Simulation summary

Crystal & Case & Method & Remark & Result \\
\hline
TaN(001)/a-HfO2/TaN(001) (+4.8 O/nm²) & O atom (bonded to 2 Hf at 2.01 to 2.18 Å and 1 Ta at 2.03 Å; 2.2 Å from the defect's centre; 2.1 Å into the amorphous HfO2 from the electrode's outer plane) at interstitial H (1.8 Å into the amorphous HfO2 from the electrode's outer plane) in a stack & DFT-r2SCAN & one small model of the interface; the stack has a lower, rebuilt form & q_Bader(O) in the ground state -1.27 e; increase in electron population on the core-hole atom from states within about 1 eV of the Fermi energy -0.01 \\
OSiMe3- and OH-terminated amorphous SiO2 (2.1 and 2.1 per nm², respectively) & O atom (in CO; bonded to C) of reacted CO (turned into C2H3O (with CH3 from the slab, on Si)), 0.69 nm⁻² coverage & r2SCAN on r2SCAN+rVV10 geometries & one small patch, and a learned potential made the glass; the surface is metastable, as it has a lower form; other products may be lower & ground-state q_Bader(O) -1.16 e; final-state Bader charge of O, including the core-hole charge -0.67 e; Bader electrons gained by the adsorbate upon core-hole creation (overestimates the charge transfer) 0.56 \\
hydroxylated monoclinic HfO2(-111), with 2.3 terminal OH and 2.3 bridging OH per nm² & O atom (bonded to C and Ti) of intact adsorbed Ti(OMe)4, coverage 0.76 per nm² & r2SCAN on r2SCAN+rVV10 geometries & a bond of the surface opens & ground-state q_Bader(O) -1.14 e; final-state Bader charge of O, including the core-hole charge -0.69 e; Bader electrons gained by the adsorbate upon core-hole creation (overestimates the charge transfer) 0.26 \\
anatase TiO2(001) hydroxylated to 4.7 terminal OH groups/nm² & O atom (bonded to H and O, and to Ti of the surface) of intact adsorbed H2O2, 0.78 nm⁻² coverage & r2SCAN on r2SCAN+rVV10 geometries & the real surface's full reconstruction is left out; less sure, as electrons probably drifted into a level that the hole pulls down & final-state Bader charge of O, including the core-hole charge -0.43 e; Bader electrons gained by the adsorbate upon core-hole creation (overestimates the charge transfer) 0.25 \\
corundum (Al2O3) & calcium–silicon complex (Ca_Al–Si_Al), charge state 0 & DFT-r2SCAN & - & O Bader charge (mean of 3 atoms, 1.5 Å from defect centre) -1.63 e; O Bader charge (mean of 6 atoms, 2.8 Å from defect centre) -1.64 e; Al Bader charge (mean of 2 atoms, 2.8 Å from defect centre) 2.51 e; Al Bader charge (mean of 3 atoms, 3.0 Å from defect centre) 2.51 e; O Bader charge (mean of 2 atoms, 4.6 Å from defect centre) -1.67 e \\
monoclinic Ga2O3 & aluminum–tin complex (Al_Ga–Sn_Ga), net charge +1, at the Ga lattice position having 6 O atoms 1.94 to 2.07 Å away & DFT-r2SCAN & - & O Bader charge (mean of 2 atoms, 3.2 Å from defect centre) -1.40 e; O Bader charge (mean of 2 atoms, 3.4 Å from defect centre) -1.30 e; net Bader charge of one gallium atom located 4.0 Å from the centre of the defect 2.00 e; net Bader charge of one gallium atom located 4.2 Å from the centre of the defect 1.99 e; net Bader charge of one gallium atom located 4.5 Å from the centre of the defect 2.00 e; net Bader charge of one gallium atom located 4.7 Å from the centre of the defect 2.00 e \\
hydroxylated hexagonal La2O3(0001), with 10.0 OH per nm² & surface O atom (bonded to 3 La, and to Al of the adsorbate; 0.4 Å below the adsorbate-free surface's top heavy atom) beside the adsorbed product of the step O-H* + O-AlMe2* → (O)2AlMe* + CH4 (earlier: AlMe3 monomer binds at O-H and loses Me as CH4), coverage 0.83 per nm² & r2SCAN on r2SCAN+rVV10 geometries & one of several forms of this termination; the surface is metastable, as it has a lower form; the product may have lower forms & ground-state q_Bader(O) -1.53 e \\
baddeleyite (ZrO2) & aluminum–aluminum complex (Al_Zr–Al_Zr), charge state 0 & DFT-r2SCAN & - & O Bader charge (mean of 2 atoms, 0.7 Å from defect centre) -0.81 e; O Bader charge (mean of 2 atoms, 2.7 Å from defect centre) -1.40 e; O Bader charge (mean of 2 atoms, 2.8 Å from defect centre) -1.44 e; O Bader charge (mean of 2 atoms, 3.1 Å from defect centre) -1.38 e; O Bader charge (mean of 2 atoms, 3.3 Å from defect centre) -1.39 e; net Bader charge of one zirconium atom located 3.4 Å from the centre of the defect 2.62 e \\
germanium (100) surface (2×1) whose dimers each carry one hydrogen atom and one OH group, with all the groups on the same side of the row & surface O atom (bonded to H and Ge, and to Al of the adsorbate; level with the adsorbate-free surface's top heavy atom) beside the adsorbed product of the step O-H* + AlCl3 → O-AlCl2* + HCl, 0.78 nm⁻² coverage & r2SCAN on r2SCAN+rVV10 geometries & the product may have lower forms & ground-state q_Bader(O) -1.37 e; final-state Bader charge of O, including the core-hole charge -0.85 e \\